Computed values

According to HSE, RhCr in Pmma, no. 51 has a volume per atom of 12 A^3/atom.